GaRuO₄ (gallium ruthenium oxide) (P2/c, No. 13) / DFT-r2SCAN / shear modulus: 106 GPa / Young's modulus: 274 GPa
Sc₄BiS₂ (scandium bismuth sulfide) (Cmcm, No. 63) / r2SCAN+rVV10 / shear modulus: 46 GPa / Young's modulus: 117 GPa
BaTaO₃ (barium tantalum oxide) (Pm3̄m, No. 221) / DFT-r2SCAN / shear modulus: 101 GPa / Young's modulus: 258 GPa
KYTe₂ (potassium yttrium telluride) (R3̄m, No. 166) / r2SCAN+rVV10 / shear modulus: 20 GPa / Young's modulus: 51 GPa
Ba2PtCu (Amm2) / DFT-r2SCAN / shear modulus: 15 GPa / Young's modulus: 38 GPa
GdNiC2 (Amm2) / DFT-r2SCAN / shear modulus: 100 GPa / Young's modulus: 248 GPa
Al₂GeSe (I4̄2d, No. 122) / r2SCAN+rVV10 / shear modulus: 35 GPa / Young's modulus: 90 GPa
Ta2Ni3Ga (P63/mmc) / r2SCAN+rVV10 / shear modulus: 99 GPa / Young's modulus: 259 GPa
Ag₇PbCr₈Hf₈S₃₂ (Fmm2, No. 42) / DFT-r2SCAN / shear modulus: 22 GPa / Young's modulus: 61 GPa
ZrTiZnN (zirconium titanium zinc nitride) (Cmcm, No. 63) / DFT-r2SCAN / shear modulus: 107 GPa / Young's modulus: 262 GPa
Nb₄VSi₃ (niobium vanadium silicide) (I4/mcm, No. 140) / DFT-r2SCAN / shear modulus: 118 GPa / Young's modulus: 296 GPa
Y-Zr-Ir compound YZr₃Ir₂ (Pmc2₁, No. 26) / DFT-r2SCAN / shear modulus: 33 GPa / Young's modulus: 91 GPa
Ta2Rh5Ga (Pbam) / DFT-r2SCAN / shear modulus: 118 GPa / Young's modulus: 307 GPa
Ca₂Fe₇O₁₁ (calcium iron oxide) (C2/m, No. 12) / DFT-r2SCAN / shear modulus: 78 GPa / Young's modulus: 205 GPa
ThGe2 (Cmmm) / DFT-r2SCAN / shear modulus: 55 GPa / Young's modulus: 138 GPa
Au₃In₂₀NbSe₃₂ (gold indium niobium selenide) (Cm, No. 8) / r2SCAN+rVV10 / shear modulus: 13 GPa / Young's modulus: 34 GPa